Computed values

the reaction CH3C(CH2)O* → CH3CCH2* + O* on Mo(110)
functional: r²SCAN+rVV10//rev-vdW-DF2
remark: the same calculation in rev-vdW-DF2 missed its lab check
activation energy from the adsorbed reactant: 0.65 eV

hexagonal Ru (P6$_{3}$/mmc, #194), substrate-free layer, 1.17 nm thick, parallel to the (10$\bar{1}$0) plane, 10-layer slab, Ru-terminated on both sides with an as-cut outer interlayer spacing of 0.78 Å, ordered O adlayer on the top surface at 8.7 atoms/nm², transport along [1$\bar{2}$10] at 300 K
functional: PBEsol on rescaled r²SCAN geometries
remark: not checked against measurements; functionals differ widely on its moments
ballistic conductance per unit width at E − E$_{F}$ = -0.2 eV: 18.1 G₀/nm
ballistic conductance per unit width at E − E$_{F}$ = -0.1 eV: 18.3 G₀/nm
ballistic conductance per unit width at E − E$_{F}$ = +0.1 eV: 19.0 G₀/nm
ballistic conductance per unit width at E − E$_{F}$ = +0.2 eV: 20.3 G₀/nm

tetragonal YRu$_{4}$Sn$_{6}$ (I$\bar{4}$2m, #121), r2SCAN lattice parameters and atomic positions
functional: PBEsol + Boltzmann transport with a constant relaxation time
remark: the same calculation in r2SCAN missed its lab check on Hall coefficients for a constant mean free path
normal Hall coefficient at 295 K (low field along a, negative for n-type conduction): 6.18 ×10⁻¹⁰ m³/C
normal Hall coefficient at 295 K in a weak magnetic field parallel to c (negative for n-type conduction): 13.6 ×10⁻¹⁰ m³/C
directional mean of the ordinary Hall coefficient for ω$_{cτ}$ ≪ 1 at 295 K (R$_{H}$ < 0 for electrons): 8.65 ×10⁻¹⁰ m³/C

gaseous Si(NMe2)(OH)3
functional: PBE0-D3(BJ)
coordination bond length Si-N, central atom to ligand: 1.697 angstrom
coordination bond length Si-O, central atom to ligand: 1.644 angstrom
IAO atomic charge at the Si centre: 1.75 e
q(Si) of the central atom from Bader analysis: 3.24 e

Si-N cleavage by F⁻(aq) + NH$_{4}$⁺(aq) in Si(NHSiH$_{3}$)$_{2}$F-NHSiH$_{3}$ (SiN cluster model), 3 more waters included explicitly, 1 mol dm⁻³ etchant with its components already associated, proceeds associatively
functional: PBE0-D3(BJ)/SMD//B3LYP-D4
remark: this method missed its lab check
free energy of the product complex with respect to the isolated reactants at 25 °C: -16.4 kJ mol⁻¹

the aqueous cleavage of the Sc-O bond of Sc(OH)F(H2O)-OSc(OH)2(H2O) (a cluster model of Sc2O3) by F⁻, 3 further explicit waters, etchant at 1 mol/L, a path on which the metal first binds the new group
functional: ωB97M-V/SMD//B3LYP-D4
remark: this method missed its lab check; includes the metal's uptake of water; the metal may hold too few waters; forms with a further bridge, which can be much lower, were left out
electronic complexation energy (reactant complex minus separated reactants): -162.9 kJ mol⁻¹
electronic energy of transition state 1 (scandium–fluorine bond formation) referenced to the infinitely separated reactants: -135.4 kJ mol⁻¹
INT electronic energy vs. separated reactants (non-water ligand added to metal, target bond unbroken): -186.4 kJ mol⁻¹
relative electronic energy of TS2 (Sc-O scission, separated reactants as zero): -138.3 kJ mol⁻¹
electronic energy of the post-reaction complex with respect to the separated reactants: -149.7 kJ mol⁻¹

Ta(HCl)(NH)Cl$_{4}$(ads) on nitrogen-terminated ε-TaN(10$\bar{1}$1)
functional: RPBE//rev-vdW-DF2
remark: the same calculation in rev-vdW-DF2 missed its lab check
ΔE$_{form}$ (ref. Ta(s), HCl(g), NH$_{3}$(g), H$_{2}$(g)): -4.42 eV

the aqueous conversion of [MoO2(C2H3O2)(OH)(H2O)2] (distorted octahedral, singlet, ligand bound by 1 carboxyl O) to [MoO2(C2H3O2)(OH)(H2O)] (octahedral, singlet, ligand bound by 2 carboxyl O), balanced by liquid water; ligand, in any protonation state: acetate
functional: LC-ωPBE-D3(BJ)/SMD//B3LYP-D4 with no outer waters
remark: not checked against measurements
standard free energy change ΔG° at 25 °C: -12.9 kJ mol⁻¹

cyclo[CCCHCHCH](ads) → CCHCHCHC(ads) on the Si-terminated (10$\bar{1}$2) surface of TaSi$_{2}$
functional: RPBE//rev-vdW-DF2
remark: the surface itself rearranges
activation energy from the adsorbed reactant: 1.08 eV

a-In-Zn-O (cation ratio In:Zn = 1:2), O atom (bonded to 1 In and 3 Zn; 3.89 Å from the defect) at an O vacancy (charge +2; the missing O was bonded to 3 In and 2 Zn; nearest metals Zn at 2.2 Å, In at 2.4 Å, In at 2.4 Å, Zn at 2.4 Å and In at 2.6 Å)
functional: r²SCAN
remark: not checked against measurements; a learned potential made the glass; without the cell's charged background, about 0.2 eV higher per unit of positive charge; with the core hole its sign may differ
O 1s binding energy shift in the initial-state approximation, relative to the O mean in the pristine film: 0.61 eV
initial-state ΔBE(O 1s) vs. the same atom without the defect: 0.14 eV

hafnon (HfSiO$_{4}$), hydrogen–hydrogen complex ($\mathrm{H_{i}}$–$\mathrm{H_{i}}$), lowest-energy configuration for each charge state
functional: HSE06
remark: the pair may not be bound; not checked against measurements
lowest principal value of the elastic dipole tensor for q = +2, E$_{F}$ = E$_{VBM}$ (positive = expansive): -0.5 eV
intermediate principal value of the elastic dipole tensor (positive = expansive) for charge state +2, Fermi level at the VBM: 6.8 eV
largest elastic dipole eigenvalue at charge +2, Fermi energy at the valence-band maximum (positive if the lattice expands): 12.7 eV

amorphous In-Zn oxide (In:Zn = 1:5), O atom (bonded to 4 Zn; to 5 Zn without the defect; 3.97 Å from the defect) at interstitial H (charge -1; as a hydroxyl; nearest metals Zn at 2.3 Å, Zn at 2.3 Å, Zn at 2.6 Å, Zn at 2.7 Å and Zn at 2.9 Å)
functional: LAK on r²SCAN geometries
remark: such values missed their lab check; a learned potential made the glass; it may ionize in a larger cell; metals trap two of the electrons, and in HSE06 such forms are almost never as stable as charge +1
¹⁷O quadrupole coupling C_Q (eQV_zz/h): 2.18 MHz

two-atom system of uncharged Zn and Tl in free space, for the lowest-energy unrestricted determinant found
functional: scalar-relativistic LDA
remark: unlike r2SCAN's
N$_{α}$ − N$_{β}$ at R = 1.4 Å: 1

Al self-diffusion along the Σ9 (114)[1-10] symmetric tilt grain boundary in fcc Al
functional: r²SCAN
remark: this method missed its lab check
diffusion activation energy along [1$\bar{1}$0], including any defect formation: 0.61 eV
diffusion activation energy along [22$\bar{1}$], including any defect formation: 1.28 eV
activation energy difference relative to bulk diffusion, along the easiest direction: -0.90 eV

amorphous In-Ga-Zn oxide (In:Ga:Zn = 4:2:3), Zn atom (bonded to 5 O; 3.94 Å from the defect) at an O vacancy holding one H (charge -1; as H on metal; the missing O was bonded to 1 In, 1 Ga and 2 Zn; nearest metals Zn at 1.6 Å, In at 2.0 Å, In at 2.2 Å, Zn at 2.3 Å and Ga at 3.0 Å)
functional: r²SCAN
remark: such values missed their lab check; a learned potential made the glass; it may ionize in a larger cell; metals trap two of the electrons, and in HSE06 such forms are almost never as stable as charge +1
electric quadrupole interaction constant C_Q(⁶⁷Zn): 13.5 MHz
electric field gradient asymmetry parameter: 0.68

Pca2_1 Hf$_{0.5}$Zr$_{0.5}$O$_{2}$ (100) slab in vacuum (2 cation layers), polar axis [001], Hf planes alternating with Zr planes, O → 2 F substitution at a coverage of 2 per 26 Å² on each surface
functional: r²SCAN+rVV10
remark: not checked against measurements; rough, as the bare film leaves this phase
reaction energy relative to the bare film per O replaced by 2 F, consuming HF and releasing H$_{2}$O (negative if favorable): -2.182 eV